Simulation summary

According to r²SCAN+rVV10, the reaction SiHCl3(g) → SiHCl2* + Cl* (dissociative adsorption) at two neighbouring top atoms (bare C and bare C) on otherwise H-passivated 4H-SiC(000-1) (0.98 nm² surface cell) has a d(Si-C) of the new bond, product of 1.86 Å and a d(Cl-C) of the new bond, product of 1.83 Å.
At the r²SCAN+rVV10 level, the etch step (*O)SiF3 + CF2(g) → SiF3-CF2-*O (CF2 inserting into the Si-O back bond; once the site has reacted with 2 HF) on amorphous SiO2 with an OH coverage of 4.1 nm⁻² (1.45 nm² cell, Si site starting with 1.56, 1.57 and 1.57 Å bonds to F and one 1.60 Å bond to O) (remark: one patch of a glass that a learned potential made; one site of one small amorphous model; the surface is metastable, as it has a lower form) shows a bond length of the newly formed Si–C bond in the product state of 1.91 Å and a bond length of the newly formed O–C bond in the product state of 1.34 Å.